Simulation summary

PBEsol predicts that Ba₃Mg₂Cu₂As₄ (P3̄m1, No. 164) has a shear modulus (Hill average) of 36.52 GPa, a Young's modulus (Hill average) of 89.55 GPa, an elastic constant C11 of 106.4 GPa, an elastic constant C12 of 32.78 GPa and an elastic constant C13 of 30.33 GPa. AM05 predicts that Rb₂NaCoH₆ (P3̄m1, No. 164) has an energy of formation of -0.28 eV per atom. r2SCAN gives BeHgGe₂P₄ (Aem2, No. 39) (remark: doubtful) a mean electron mass of 0.28 electron masses. vdW-DF3-opt1 predicts that vacancy-ordered double perovskite cesium chloroplatinate (Fm3̄m, No. 225) has a hole mass (harmonic mean over directions) of 3.121 m_e. evGW0@PBEsol gives CsAuS₂O₈ (P1̄, No. 2) (cell parameters taken from RbAuS₂O₈) a calculated smallest direct gap of 5.231 eV. PBEsol+DMFT gives Co₄Ag₃ (R3̄m, No. 166) a largest lasting moment of a d shell in the paramagnet of 1.172 μB, a largest instantaneous moment of a d shell of 1.741 μB and a mass enhancement of the quasiparticles of 3.242. SevenNet-0 (machine-learned potential) gives ZrPtAu₇ (Imm2, No. 44) a lowest optical phonon at the zone centre (negative if imaginary) of 41.22 cm⁻¹. HSE06 gives K₂MgZrSe₃S (P1, No. 1) a density of 3.769 g/cm³, a mean distance to the nearest neighbour of 2.788 Å, a lattice constant a of 7.902 Å, a lattice constant b of 7.932 Å and a lattice constant c of 8.782 Å. SevenNet-0 (machine-learned potential) predicts that RhNiCu₂Al₄ (Imm2, No. 44) (remark: doubtful: it relaxed to a cell whose proportions differ from the given one's by over 8%) has an energy of formation of -0.57 eV per atom. r2SCAN gives TaV₇ (I4/mmm, No. 139) (at a pressure of 8 GPa) a change in volume of -3.843 %. vdW-DF-C09 predicts that Ge₂Ga₂Te₅ (P3̄m1, No. 164) has an energy of formation of -0.18 eV per atom. HSE06 gives YGaPbSi (P4/mmm, No. 123) a bulk modulus of 63 GPa. HSE06 gives Lu2ScO2 (I4/mmm) a volume of 22.0 Å³ per atom. N12-SX gives aluminium vanadate (AlVO₄) (I4₁/amd, No. 141) (cell parameters taken from ScVO₄) a calculated band gap of 4.11 eV. PBEsol gives BaMnAlIn₂ (P4/mmm, No. 123) a lattice constant a of 5.032 Å, a lattice constant c of 4.772 Å, a density of 6.169 g/cm³ and a mean distance to the nearest neighbour of 2.654 Å. HSE06+D3(BJ) gives C₁₀H₄Cl₂N₄S₄ (P2₁/c, No. 14) a calculated band gap of 1.61 eV.